## α-AlF3(01-12) with one extra AlF3 formula unit, added Al atom (originally bonded to 5 F) carrying 1 CH3CN, surface area of 1.92 nm² per cell
r2SCAN+rVV10 results
remark: a state may be metastable
atoms-in-molecules (AIM) Bader charge of Al: 2.62 e
total ligand charge by Bader partitioning: 0.05 e
outward shift of the Al atom: 0.57 Å
smallest bond length linking the aluminum atom to the surface: 1.71 Å
residual coordination number of the Al atom to the surface: 2